Computed values

PBEsol+DMFT run on TaRhAu (I4mm), -3.6% biaxial strain in the (001) plane finished: largest persistent d-electron local moment in the paramagnet = 0.055 μ_B, max. instantaneous d moment = 1.223 μ_B, quasiparticle mass enhancement = 1.039
PBEsol+DMFT run on Sc₄RuPd₂Zn (R-3m) finished: largest persistent d-electron local moment in the paramagnet = 0.054 μ_B, max. instantaneous d moment = 1.426 μ_B, quasiparticle mass enhancement = 1.021
PBEsol+DMFT run on MnPdPtO₆ (P-31c) finished: largest persistent d-electron local moment in the paramagnet = 2.975 μ_B, max. instantaneous d moment = 3.165 μ_B
PBEsol+DMFT run on AuNiS₂ (P2/c) finished: largest persistent d-electron local moment in the paramagnet = 0.170 μ_B, max. instantaneous d moment = 1.062 μ_B, quasiparticle mass enhancement = 1.235
PBEsol+DMFT run on FePt₃B₄ (Pmm2) finished: largest persistent d-electron local moment in the paramagnet = 0.660 μ_B, max. instantaneous d moment = 1.826 μ_B, quasiparticle mass enhancement = 1.640
PBEsol+DMFT run on GdPd₂Si₂ (I4/mmm) finished: largest persistent d-electron local moment in the paramagnet = 0.007 μ_B, max. instantaneous d moment = 0.754 μ_B, quasiparticle mass enhancement = 1.013
PBEsol+DMFT run on Rh5Fe (P4/mmm), at 15 GPa (remark: not the ground state) finished: largest persistent d-electron local moment in the paramagnet = 1.560 μ_B, max. instantaneous d moment = 2.321 μ_B, quasiparticle mass enhancement = 1.907
PBEsol+DMFT run on Rh₄Au₂Ni₅ (P-1) finished: largest persistent d-electron local moment in the paramagnet = 0.323 μ_B, max. instantaneous d moment = 1.275 μ_B, quasiparticle mass enhancement = 1.765
PBEsol+DMFT run on Ti₂CoN₂ (I4/mmm), in the unit cell of Hf₂CoN₂ finished: largest persistent d-electron local moment in the paramagnet = 0.632 μ_B, max. instantaneous d moment = 1.469 μ_B, quasiparticle mass enhancement = 2.627
PBEsol+DMFT run on LiRuO₃ (R-3) finished: largest persistent d-electron local moment in the paramagnet = 1.333 μ_B, max. instantaneous d moment = 2.063 μ_B
PBEsol+DMFT run on Nb₂V₂C₃N (R-3m) finished: largest persistent d-electron local moment in the paramagnet = 0.076 μ_B, max. instantaneous d moment = 1.744 μ_B, quasiparticle mass enhancement = 1.153
PBEsol+DMFT run on RbKMoCl4Br2 (C2) finished: largest persistent d-electron local moment in the paramagnet = 1.866 μ_B, max. instantaneous d moment = 2.280 μ_B
PBEsol+DMFT run on MgCoIrSn (F-43m), ε_biax = +3% in the (110) plane, all other strains zero finished: largest persistent d-electron local moment in the paramagnet = 0.584 μ_B, max. instantaneous d moment = 1.459 μ_B, quasiparticle mass enhancement = 2.104
PBEsol+DMFT run on MnH₂ (I4/mmm), at a pressure of 5 GPa (remark: not the ground state) finished: largest persistent d-electron local moment in the paramagnet = 1.668 μ_B, max. instantaneous d moment = 2.437 μ_B, quasiparticle mass enhancement = 3.701
PBEsol+DMFT run on Ag₂MoBr₆ (R-3), -0.5% uniaxial strain parallel to [11-20] finished: largest persistent d-electron local moment in the paramagnet = 2.176 μ_B, max. instantaneous d moment = 2.612 μ_B
PBEsol+DMFT run on Cr₂TaNbC₄ (R-3m), R-3m configuration, 40% heteroatomic pairs finished: largest persistent d-electron local moment in the paramagnet = 1.382 μ_B, max. instantaneous d moment = 2.289 μ_B, quasiparticle mass enhancement = 3.074
PBEsol+DMFT run on MnFeGa (Pnma) finished: largest persistent d-electron local moment in the paramagnet = 2.726 μ_B, max. instantaneous d moment = 3.117 μ_B
PBEsol+DMFT run on Mn6Bi2P (P-62m) finished: largest persistent d-electron local moment in the paramagnet = 3.546 μ_B, max. instantaneous d moment = 3.681 μ_B
PBEsol+DMFT run on Mg2PdO3 (Immm) finished: largest persistent d-electron local moment in the paramagnet = 1.621 μ_B, max. instantaneous d moment = 1.712 μ_B
PBEsol+DMFT run on CuOF (C2/m) finished: largest persistent d-electron local moment in the paramagnet = 0.008 μ_B, max. instantaneous d moment = 0.326 μ_B, quasiparticle mass enhancement = 1.002
PBEsol+DMFT run on TiCoSi (Pnma), at a pressure of 8 GPa finished: largest persistent d-electron local moment in the paramagnet = 0.134 μ_B, max. instantaneous d moment = 1.615 μ_B, quasiparticle mass enhancement = 1.238
PBEsol+DMFT run on Ag₂CuInS₄ (I-42m), +1.6% (001) biaxial strain finished: largest persistent d-electron local moment in the paramagnet = 0.029 μ_B, max. instantaneous d moment = 0.454 μ_B, quasiparticle mass enhancement = 1.006
PBEsol+DMFT run on Mn2InGa (P4/mmm) finished: largest persistent d-electron local moment in the paramagnet = 2.921 μ_B, max. instantaneous d moment = 3.217 μ_B
PBEsol+DMFT run on CoNiW₂P₄ (P-3m1) finished: largest persistent d-electron local moment in the paramagnet = 0.090 μ_B, max. instantaneous d moment = 1.308 μ_B, quasiparticle mass enhancement = 1.119
PBEsol+DMFT run on BaMn2Sn2 (I4/mmm) finished: largest persistent d-electron local moment in the paramagnet = 3.565 μ_B, max. instantaneous d moment = 3.691 μ_B
PBEsol+DMFT run on W₂Ir₃Co₃ (P-6m2), -1.5% (11-20) biaxial strain finished: largest persistent d-electron local moment in the paramagnet = 0.302 μ_B, max. instantaneous d moment = 1.480 μ_B, quasiparticle mass enhancement = 1.424
PBEsol+DMFT run on W₃NbSe₈ (P-6m2) finished: largest persistent d-electron local moment in the paramagnet = 0.231 μ_B, max. instantaneous d moment = 1.709 μ_B, quasiparticle mass enhancement = 1.126
PBEsol+DMFT run on ZrFeGa₅ (P4/mmm) finished: largest persistent d-electron local moment in the paramagnet = 0.262 μ_B, max. instantaneous d moment = 1.703 μ_B, quasiparticle mass enhancement = 1.226
PBEsol+DMFT run on MnFe₃Pd₃Ni (Pmm2), +1.6% (001) biaxial strain finished: largest persistent d-electron local moment in the paramagnet = 3.818 μ_B, max. instantaneous d moment = 3.927 μ_B
PBEsol+DMFT run on FeNiSe (P-3m1) finished: largest persistent d-electron local moment in the paramagnet = 2.376 μ_B, max. instantaneous d moment = 2.640 μ_B
PBEsol+DMFT run on HfNi₂Al₅ (I4/mmm) finished: largest persistent d-electron local moment in the paramagnet = 0.017 μ_B, max. instantaneous d moment = 0.923 μ_B, quasiparticle mass enhancement = 1.074
PBEsol+DMFT run on Ta₆Mo (I4/mmm) finished: largest persistent d-electron local moment in the paramagnet = 0.099 μ_B, max. instantaneous d moment = 1.724 μ_B, quasiparticle mass enhancement = 1.015